formula  symmetry  theory  high-frequency dielectric constant ε∞  lowest zone-center optical phonon frequency [cm⁻¹]  highest zone-centre phonon wavenumber with the longitudinal-optical (LO) correction [cm⁻¹]
Al2Te4O11  P2_1/c, #14  DFT-HSE06  3.64  -31  889
La2O4  C2/m, #12  DFT-r2SCAN  4.09  101  870
HfSnO4  P2/c  PBE0  3.99  119  770
columbite-type Nb2MgO6  -  DFT-HSE06  4.26  74  930
LiYSe2O8  I-4, #82  PBE0  3.14  -81  960
AlInO3  C2/m, #12  DFT-HSE06  3.29  83  910
HfSr6O8  Fm-3m, #225  DFT-HSE06  3.21  69  589
M-TaYO4  -  DFT-HSE06  4.07  117  846
MnZnGeO4  Pnma, #62  DFT-HSE06  3.50  36  834
Mo2La2O9  P1, #1  DFT-r2SCAN  4.37  59  964